PBE+D3 gives HgSeTeZn in R3m a mean atomic volume of 29.0 Å³/atom.

DFT (PBEsol) gives MgGeN2 in P3m1 (-0.75% biaxial strain in the (0001) plane) a strain energy of 1.615 meV/atom and an average in-plane stress (σxx + σyy)/2 (tensile > 0) of -2.476 GPa.

DFT (PBE) predicts that DyNi4Si4Y in P4/mmm has an a-axis length of 3.949 Å and a lattice constant c of 9.573 Å.

SCAN gives a sheet of W2MoSe6 an electron affinity (EA) of 3.63 eV.

DFT (PBE) predicts that B12PbSi in P4/mmm (remark: doubtful) has a mh* (harmonic average over directions) of 0.386 m0.

LAK predicts that Ir3Li4O8Ta in R-3m has a density of states within about 0.4 eV of the Fermi energy of 0.215 states/eV per atom, a spin polarisation in the vicinity of the Fermi level of 95.84 % and a highest spin moment of any atom of 0.545 μB.

TPSS predicts that Pt6Si6Zr in P6/mmm (remark: doubtful: it includes the strain energy of another functional's geometry) has an enthalpy of formation of -0.43 eV atom⁻¹.

MACE-MPA-0 (machine-learned potential) gives Y2Sc2AlInSb6 in P2/m a mean atomic volume of 27.5 Å³/atom.

hybrid DFT (HSE06) predicts that WTiSeTe3 in P3m1 (at 3 GPa) (remark: doubtful: the gap is so narrow that the bands may be crossed or inverted) has a calculated electronic band gap of 0.11 eV.

MACE-MPA-0 (machine-learned potential) predicts that CeEu3O4 in Amm2 (at 15 GPa) has a mean atomic volume of 17.8 Å³/atom.

DFT (r2SCAN) predicts that AlRu5Ta2Ti2 in Amm2 (-1% uniaxial strain along [001]) (remark: doubtful) has a density of states within about 0.2 eV of the Fermi energy of 0.286 states/eV per atom.

PBE+D3(BJ) predicts that Al2SSe in P3m1 (P3m1 order with 33% unlike pairs) has a ρ of 2.981 g/cm³, a nearest-neighbor distance averaged over all atoms of 2.382 Å, an a-axis length of 3.637 Å and a lattice constant c of 32.08 Å.

MEAM (force field) predicts that hcp Co in P63/mmc (at 10 GPa) has a softest optical mode frequency at q = 0 (negative if unstable) of 164.8 cm⁻¹.

HSE06@PBE gives GeO2Pb in Pnma a calculated Eg (direct) of 3.035 eV.

DFT (PBE) gives PrTiO3 in R-3c (-2% biaxial strain in the (0001) plane) a mean atomic volume of 11.9 Å³/atom.

DFT (PBEsol) gives InN4Sc2Y in Cm (remark: doubtful) an electron band mass of 0.40 m0.

r2SCAN+rVV10 predicts that C2GeSn3 in P3m1 has a density of states within about 0.4 eV of the Fermi energy of 0.148 states/eV per atom.

PET-OMat-S (machine-learned potential) gives tetrataenite (FeNi) an enthalpy of formation of -0.06 eV atom⁻¹.

DFT (PBEsol) gives GaScO3 in Cm (on the lattice of GaAlO3) a mh* (harmonic average over directions) of 1.855 m0.

PET-OMat-S (machine-learned potential) predicts that Sr2MgMoO6 (strontium magnesium molybdenum oxide) in I4/m (-2.4% uniaxial strain along [100]) has a softest optical mode frequency at q = 0 (negative if unstable) of 41.43 cm⁻¹.

DFT-LDA predicts that InGaZnO4 in R3m has a mean atomic volume of 11.5 Å³/atom.

Measurements on GaP (zincblende, F-43m) find an electron mass of 0.35 m_e (X minimum). DFT (PBEsol) gives wurtzite GaP in P63mc an electron band mass of 0.18 m0.

DFT (PBEsol) gives Ga3Al2Sb3Bi2 in R3m (+2% biaxial strain in the (0001) plane) a lattice strain perpendicular to the (0001) planes of -1.049 %.

GFN1-xTB (tight binding) predicts that S3SeW2 in P3m1 (+1% biaxial strain in the (0001) plane) has a strain energy of 2.446 meV/atom and an average in-plane stress (σxx + σyy)/2 (tensile > 0) of 2.209 GPa.

DFT (PBE) gives Ba2CeS6W in P4/mmm (remark: doubtful: it includes the strain energy of another functional's geometry) an enthalpy of formation of -1.37 eV atom⁻¹.

DFT (PBEsol) gives K3NbO9Ta2 in P4/mmm a mean atomic volume of 12.7 Å³/atom.

DFT (PBE) predicts that In2NP in P3m1 (+4.5% shear strain between [1-100] and [0001]) has a strain energy of 3.587 meV/atom and a tangential stress of 1.202 GPa.

DFT (PBEsol) predicts that FGaH2 in P4/mmm has a mean atomic volume of 11.8 Å³/atom.

DFT-LDA gives As3InW in R-3c a density of states within about 0.2 eV of the Fermi energy of 0.503 states/eV per atom.

DFT (PBEsol) predicts that CNNb2 in Pmmn (+2% uniaxial strain along [001]) has a density of states within about 0.2 eV of the Fermi energy of 0.420 states/eV per atom, a strain energy of 4.891 meV/atom and a uniaxial stress σ (positive in tension) of 7.566 GPa.

TPSS predicts that CN2NbW2 in P-6m2 (+2.4% uniaxial strain along [0001]) has a density of states within about 0.2 eV of the Fermi energy of 0.306 states/eV per atom.

In experiments on RbBF4 (Pnma), the refractive index is 1.333 (at 589 nm). DFT (PBE) gives RbBF4 in P4/mbm a softest optical mode frequency at q = 0 (negative if unstable) of -800.0 cm⁻¹, a direction-averaged optical dielectric constant of 2.317, a static refractive index n(0) averaged over directions of 1.522 and a ne − no of -0.059.